Ca2Pb (Pnma), temperature: 600 by DFT-r2SCAN → largest eigenvalue of κ_lat (r2SCAN, phonon BTE, T = 600 K) 0.78 W/m·K, direction-averaged phonon thermal conductivity of the isotopically pure crystal at 600 K from the Boltzmann transport equation with r2SCAN 0.66 W/m·K, τ_4ph⁻¹/τ_tot⁻¹ for heat-carrying modes (r2SCAN-BTE, T = 600 K) 13.0 %, phonon MFP at 50% of cumulative κL at 600 K from the Boltzmann transport equation with r2SCAN 11.2 nm, phononic thermal conductivity κph parallel to the crystallographic a axis at 600 K from the BTE at the r2SCAN level 0.56 W/m·K, component of the lattice thermal conductivity tensor along b at 600 K (DFT-r2SCAN, BTE) 0.78 W/m·K
Pt16 S15 Sn16 (No. 146), temperature: 600, grain: 50 by DFT-r2SCAN → largest eigenvalue of κ_lat (r2SCAN, phonon BTE, T = 600 K) 2.98 W/m·K, direction-averaged phonon thermal conductivity of the isotopically pure crystal at 600 K from the Boltzmann transport equation with r2SCAN 2.59 W/m·K, τ_4ph⁻¹/τ_tot⁻¹ for heat-carrying modes (r2SCAN-BTE, T = 600 K) 6.1 %, phonon MFP at 50% of cumulative κL at 600 K from the Boltzmann transport equation with r2SCAN 82.8 nm, phononic thermal conductivity κph parallel to the crystallographic a axis at 600 K from the BTE at the r2SCAN level 2.37 W/m·K, component of the lattice thermal conductivity tensor along b at 600 K (DFT-r2SCAN, BTE) 2.37 W/m·K